DFT results

tetragonal Ti₆CoZn [I4/mmm]
functional: HSE06 hybrid DFT
total magnetic moment per atom: 0.16 μB per atom

monoclinic Ag₂VGaO₄ [C2/m]
functional: r2SCAN meta-GGA
total magnetic moment per atom: 0.00 μB per atom